gaseous RuO2Cl2, name: dichlorodioxoruthenium; G0W0@ωB97X-D3(BJ)//ωB97X-D3(BJ) (remark: not checked against measurements); IE of occupied level 1, numbered from the top with degenerate levels merged: 10.5 eV; IE of occupied level 2, numbered from the top with degenerate levels merged: 11.8 eV; IE of occupied level 3, numbered from the top with degenerate levels merged: 12.0 eV; IE of occupied level 4, numbered from the top with degenerate levels merged: 12.4 eV; IE of occupied level 5, numbered from the top with degenerate levels merged: 13.3 eV; IE of occupied level 6, numbered from the top with degenerate levels merged: 13.4 eV
gaseous GaH2(NEt2), name: (diethylamido)dihydridogallium; G0W0@ωB97X-D3(BJ)//ωB97X-D3(BJ); IE of occupied level 1, numbered from the top with degenerate levels merged: 8.4 eV